Computed values

orthorhombic Cs2MnP2O7 (#62); r²SCAN+U; mean Bader charge (Cs) 0.90 e; mean Bader charge (Mn) 1.59 e; mean Bader charge (P) 3.85 e; mean Bader charge (O) -1.59 e
tetragonal CaYPt2 (#123); r2SCAN; mean Bader charge (Ca) 1.38 e; mean Bader charge (Y) 1.76 e; mean Bader charge (Pt) -1.57 e
monoclinic K3AgPu2Se6 (#12); r²SCAN+rVV10; mean Bader charge (K) 0.79 e; mean Bader charge (Ag) 0.44 e; mean Bader charge (Pu) 1.85 e; mean Bader charge (Se) -1.09 e
tetragonal Ca2MgCu4 (#140); r2SCAN; mean Bader charge (Ca) 1.33 e; mean Bader charge (Mg) 1.39 e; mean Bader charge (Cu) -1.02 e
BaSrAg5Al5 (Amm2); r2SCAN; mean Bader charge (Ba) 1.24 e; mean Bader charge (Sr) 1.40 e; mean Bader charge (Ag) -1.28 e; mean Bader charge (Al) 0.75 e
rhombohedral Zr6AlO (#148); r2SCAN; mean Bader charge (Zr) 0.44 e; mean Bader charge (Al) -1.13 e; mean Bader charge (O) -1.54 e
tetragonal Ti2WAu (#123); r2SCAN; mean Bader charge (Ti) 1.30 e; mean Bader charge (W) -1.19 e; mean Bader charge (Au) -1.40 e
orthorhombic Na2PdP (#63); r2SCAN; mean Bader charge (Na) 0.81 e; mean Bader charge (Pd) -0.53 e; mean Bader charge (P) -1.09 e
Lu3NbO7 (P-1); r2SCAN; mean Bader charge (Lu) 2.22 e; mean Bader charge (Nb) 2.91 e; mean Bader charge (O) -1.37 e
rhombohedral CaSn(SO4)3 (#161); r2SCAN; mean Bader charge (Ca) 1.72 e; mean Bader charge (Sn) 2.77 e; mean Bader charge (S) 4.12 e; mean Bader charge (O) -1.40 e
cubic V3Fe3C (#227); r2SCAN; mean Bader charge (V) 1.10 e; mean Bader charge (Fe) -0.46 e; mean Bader charge (C) -1.91 e
tetragonal Hf2MnAu (#123); r2SCAN; mean Bader charge (Hf) 1.19 e; mean Bader charge (Mn) -0.84 e; mean Bader charge (Au) -1.55 e
tetragonal Nb2CuZn (#123); r2SCAN; mean Bader charge (Nb) 0.65 e; mean Bader charge (Cu) -0.73 e; mean Bader charge (Zn) -0.56 e
hexagonal Sr2LaSi6 (#191); r2SCAN; mean Bader charge (Sr) 1.32 e; mean Bader charge (La) 1.40 e; mean Bader charge (Si) -0.67 e
cubic Ti3PS3 (#214); r2SCAN; mean Bader charge (Ti) 1.67 e; mean Bader charge (P) -1.65 e; mean Bader charge (S) -1.11 e
orthorhombic RbNa2AuO2 (#58); r2SCAN; mean Bader charge (Rb) 0.79 e; mean Bader charge (Na) 0.86 e; mean Bader charge (Au) 0.06 e; mean Bader charge (O) -1.28 e
ScRu2In (Fm-3m); r2SCAN; mean Bader charge (Sc) 1.53 e; mean Bader charge (Ru) -0.94 e; mean Bader charge (In) 0.35 e
C7H13N3O3 (P21); r²SCAN+rVV10; mean Bader charge (C) 0.77 e; mean Bader charge (H) 0.17 e; mean Bader charge (O) -1.26 e; mean Bader charge (N) -1.25 e
tetragonal Na2BaU2O7 (#139); r²SCAN+U; mean Bader charge (Na) 0.87 e; mean Bader charge (Ba) 1.60 e; mean Bader charge (U) 2.81 e; mean Bader charge (O) -1.28 e
cubic ErPtBi (#216); r2SCAN; mean Bader charge (Er) 1.68 e; mean Bader charge (Pt) -1.52 e; mean Bader charge (Bi) -0.16 e
IrPt3Sb8 (R-3); r2SCAN; mean Bader charge (Ir) -0.87 e; mean Bader charge (Pt) -0.89 e; mean Bader charge (Sb) 0.44 e
hexagonal CuAs (#194); r2SCAN; mean Bader charge (Cu) 0.22 e; mean Bader charge (As) -0.22 e
monoclinic La6Bi3AsTe2 (#12); r²SCAN+rVV10; mean Bader charge (La) 1.56 e; mean Bader charge (Bi) -1.59 e; mean Bader charge (As) -1.80 e; mean Bader charge (Te) -1.39 e
tetragonal MnGaNbO6 (#102); r²SCAN+U; mean Bader charge (Mn) 2.07 e; mean Bader charge (Ga) 2.05 e; mean Bader charge (Nb) 2.92 e; mean Bader charge (O) -1.17 e